Calculated properties

formula	system	functional	remark	result
Ru(0001) surface with a 1/4 ML p(2×2) oxygen adlayer in hcp hollow sites	C atom (bonded to O and Ru, and to 3 Ru of the surface; one of 2 alike) of intact adsorbed RuCpEt(CO)2, adsorbed at an areal density of 0.99/nm²	RPBE ΔSCF on r2SCAN+rVV10 geometries	not checked against measurements; at best metastable, as a reacted form is lower	core-level C 1s binding-energy shift (relative to C bonded to O and Ru in gaseous RuCpEt(CO)2, after adding the adsorbate-free surface's work function) -1.91 eV
step in which adsorbed RhCl(PF₃)₂ and adsorbed AlCl₃ react to give adsorbed Rh(PF₃)₂ and adsorbed AlCl₄ on Al/Rh-terminated RhAl(110)	-	harmonic transition-state theory on rev-vdW-DF2	this method missed its lab check on barriers; only an estimate, as no saddle converged; further bonds break past the saddle	log10 of the forward reaction rate per site in s⁻¹ at unit coverages and 200 °C 3.6; log10 of the forward reaction rate per site in s⁻¹ at unit coverages and 300 °C 5.1; log10 of the forward reaction rate per site in s⁻¹ at unit coverages and 400 °C 6.1; log10(k<sub>rev</sub>/s⁻¹) at 300 °C, per site at unit coverages 1.6
the gas-phase dissociation MoOClI⁻ → MoOI + Cl⁻	-	ωB97M-V//ωB97X-D3(BJ)	not checked against measurements	0 K dissociation energy 3.21 eV
amorphous InZnO_x (In/Zn = 1/1)	Zn atom (bonded to 5 O; 2.68 Å from the defect) at interstitial H (charge -1; as a hydroxyl; nearest metals Zn at 2.5 Å, Zn at 2.6 Å, Zn at 2.7 Å, In at 2.8 Å and Zn at 3.0 Å)	r²SCAN	not checked against measurements; a learned potential made the glass; it may ionize in a larger cell; metals trap two of the electrons, and in HSE06 such forms are almost never as stable as charge +1; includes a lasting rearrangement of the glass; without the cell's charged background, about 0.2 eV higher per unit of positive charge; with the core hole its sign may differ	initial-state Zn 1s binding energy relative to the average for zinc in the defect-free film -0.02 eV; change in the atom's initial-state Zn 1s binding energy on introducing the defect -0.24 eV
the Ca adatom on Ca/Si-terminated CrB-type CaSi(001)	ideal cut	r2SCAN + transition-state theory with r2SCAN vibrations	this method missed its lab check on pure metals' adatoms; uses lower magnetic states in which it wasn't relaxed; this ideal face wouldn't be stable in equilibrium	log10 of the defect diffusion coefficient along [100] in cm²/s at 300 °C -8.7; lg(δD) for surface mass transport parallel to [100], δD in cm³/s, T = 100 °C, stoichiometric crystal -27.3; lg(δD) for surface mass transport parallel to [100], δD in cm³/s, T = 300 °C, stoichiometric crystal -21.5; lg(δD) for surface mass transport parallel to [100], δD in cm³/s, T = 400 °C, stoichiometric crystal -19.9
gas-phase reaction WF6 → WF5 + F	-	r2SCAN+rVV10//PBE0-D3(BJ)	-	Δ<sub>r</sub>H(298 K) 527.5 kJ/mol
silicon	substitutional nickel dopant, charge -2, spin 1, about C3v symmetry, nucleus: Si with 4 Si at 2.36 Å, 5.9 Å from the atom with the most spin, mean of 6 alike	PBEsol on HSE06 geometries	the isotropic part lacks core polarization	²⁹Si isotropic hyperfine coupling constant -17.0 MHz; anisotropic ²⁹Si hyperfine constant b (A∥ = a + 2b) -1.69 MHz
isolated neutral Sc–Re diatomic system	lowest potential curve found, separated-atom asymptote set to zero	scalar-relativistic Hartree-Fock	not checked against measurements; lacks spin-orbit coupling, which matters here	interaction energy at a separation of 1 Å 139.4 eV; interaction energy at a separation of 1.1 Å 87.51 eV; interaction energy at a separation of 1.2 Å 55.67 eV; interaction energy at a separation of 1.3 Å 35.69 eV; interaction energy at a separation of 1.4 Å 23.08 eV; interaction energy at a separation of 1.5 Å 15.04 eV